First-principles data

When the Ti2AlN/Si (110) contact is calculated with r²SCAN, the interface energy is -0.55 J/m².
We ran r²SCAN on the Ir2Si/Si (001) contact, with interfacial Bi and found that its interface energy is 0.20 J/m².
We ran r²SCAN on the WIr/GaN (000-1) contact and found that its interface energy is 2.56 J/m².
When the TaRh3/SiGe (001) contact is calculated with r²SCAN, the interface energy is -0.10 J/m².
When the V3Pt/ZnSe (110) contact is calculated with r²SCAN, the interface energy is 1.03 J/m².
We ran r²SCAN on ScNi2 on AlN(0001) and found that its interface energy is 1.69 J/m².
When the MoSi2/Si (110) contact, with interfacial Ir is calculated with r²SCAN, the interface energy is 1.09 J/m².
When the RuAl/6H-SiC (0001) contact is calculated with r²SCAN, the interface energy is 2.15 J/m².
We ran r²SCAN on the V2C/3C-SiC (001) contact and found that its interface energy is 2.58 J/m².
When the Mg2La/InP (110) contact is calculated with r²SCAN, the interface energy is -1.51 J/m².
We ran r²SCAN on the CoSi2/AlGaAs2 (110) contact and found that its interface energy is 1.44 J/m².
We ran r²SCAN on the MoSi2/Si (001) contact, with interfacial W and found that its interface energy is 1.55 J/m².
We ran r²SCAN on the Au2Ga/BP (001) contact and found that its interface energy is 0.73 J/m².
When the Ni3Sb/AlN (10-10) contact is calculated with r²SCAN, the interface energy is 1.92 J/m².
When the NbH2/In2AsP (110) contact is calculated with r²SCAN, the interface energy is 0.98 J/m².
When HfMo2 on diamond(001) is calculated with r²SCAN, the interface energy is 3.51 J/m².
When the YCu5/AlGaN2 (000-1) contact is calculated with r²SCAN, the interface energy is 0.81 J/m².
We ran r²SCAN on ErPt2 on diamond(110) and found that its interface energy is 4.20 J/m².
We ran r²SCAN on the Re2P/4H-SiC (000-1) contact and found that its interface energy is 1.81 J/m².
We ran r²SCAN on ErAs on AlGaAs2(001) and found that its interface energy is 0.87 J/m².
When TiC on GaP(001) is calculated with r²SCAN, the interface energy is 0.42 J/m².
When the CuS2/4H-SiC (000-1) contact is calculated with r²SCAN, the interface energy is 0.86 J/m².
We ran r²SCAN on the RhTe/AlGaN2 (0001) contact and found that its interface energy is 1.57 J/m².
We ran r²SCAN on the Y5Ge3/ZnO (000-1) contact and found that its interface energy is -4.76 J/m².
When Pd2B on AlGaN2(0001) is calculated with r²SCAN, the interface energy is 1.35 J/m².
We ran r²SCAN on Pd3P on β-Ga2O3(100) and found that its interface energy is 1.64 J/m².
We ran r²SCAN on the Cu2As/InAlP2 (110) contact and found that its interface energy is 0.53 J/m².
We ran r²SCAN on the ZrCo2/ZnO (000-1) contact and found that its interface energy is -2.95 J/m².
When the V3Si/diamond (111) contact is calculated with r²SCAN, the interface energy is 2.48 J/m².
When the NiSi/Si (111) contact, with interfacial Be is calculated with r²SCAN, the interface energy is 1.19 J/m².
When the YIn/GaN (0001) contact is calculated with r²SCAN, the interface energy is -0.26 J/m².
We ran r²SCAN on the Na/GaP (110) contact and found that its interface energy is -0.14 J/m².